{"compound": "BaPdTe", "space_group": "F-43m", "method": "QSGW", "theoretical Eg (direct) [eV]": 1.614}
{"compound": "AlInSb2", "space_group": "P-4m2", "method": "r²SCAN", "mass density [g/cm3]": 4.974, "average nearest-neighbor distance [Å]": 2.724, "mean In–neighbor distance (4 nearest neighbors) [Å]": 2.818, "mean Al–neighbor distance (4 nearest neighbors) [Å]": 2.693}
{"compound": "RbInO2", "space_group": "R-3m", "method": "GGA-PBEsol", "formation enthalpy [eV/atom]": -1.60}
{"compound": "LaIrCo2", "space_group": "R-3m", "system": "at the lattice parameters of LaFeCo2", "method": "r²SCAN", "average DOS within approximately ±0.2 eV of the Fermi level [states/eV per atom]": 0.773, "average Fermi velocity [10⁵ m/s]": 2.963, "spin polarization around the Fermi energy [%]": -2.53, "maximum spin magnetic moment on a single atom [Bohr magnetons]": 1.582}
{"compound": "CdSnZn2Te4", "space_group": "C2/m", "method": "GGA-PBEsol", "ΘD (elastic) [K]": 222.4}
{"compound": "Mg3Zr", "space_group": "Cmmm", "method": "BLYP", "formation enthalpy [eV/atom]": 0.03}
{"compound": "W5Ag", "space_group": "Cmmm", "system": "+1% biaxial strain in the (001) plane", "method": "GGA-PBEsol", "remark": "without LO-TO splitting", "maximum zone-center phonon frequency (no LO-TO splitting) [cm⁻¹]": 203}
{"compound": "CsRbAgSb", "space_group": "Ama2", "system": "+3% (001) biaxial strain, out-of-plane dimension fixed", "method": "MN12-SX", "theoretical Eg (direct) [eV]": 1.163}
{"compound": "Pt4Sn3SiS4", "space_group": "P1", "method": "LAK", "remark": "doubtful: it includes the strain energy of another functional's geometry", "formation enthalpy [eV/atom]": -0.63}
{"compound": "Cd3MgSeTe3", "space_group": "R3m", "method": "DFT-LDA", "formation enthalpy [eV/atom]": -0.52}
{"compound": "K2Sb2SSe3", "space_group": "P1", "method": "r²SCAN", "V/N [Å³/atom]": 32.7}
{"compound": "KSrSCl", "space_group": "R3m", "method": "HSE", "theoretical Eg (direct) [eV]": 4.279}